compound; space group; functional; static relative permittivity; measured
zinc thiogallate (ZnGa2S4); P-42m; DFT-r2SCAN; 8.9; -
Zn2TiON2; P6_3mc; DFT-r2SCAN; 12.7; -
TmAgS2; I41md; r2SCANh; 19.1; -
LaBiO3; R3c; r2SCANh; 20.0; -
calcium telluride (CaTe); Pm-3m; PBE0; 40.5; -
chalcopyrite silver aluminum telluride; -; DFT-HSE06; 9.0; -
pyrochlore Y2Ge2O7; Fd-3m; DFT-r2SCAN; 16.9; -
MgFeGaO4; Imma; r2SCAN, with HSE06's ε∞; 12.9; -
tetragonal lead tungstate; -; r2SCANh; 24.7; static permittivity 21.4 (ceramic, microwave frequency)
CuMg2V2O8; P2_1/c; r2SCAN+U, with HSE06's ε∞; 9.2; -
K3InP2; Ibam; DFT-HSE06; 13.1; -
hexagonal barium aluminate; P6_3; r2SCANh; 10.7; -
layered perovskite Ca3Ti2O7; -; r2SCANh; 71.1; static permittivity 46 (ceramic, at 2.69 GHz)
La2O2Te; I4/mmm; DFT-r2SCAN; 21.4; -
Na3GeTe3; P2_1/c; r2SCANh; 12.0; -
Sr3W2O9; C2/c; r2SCANh; 44.0; -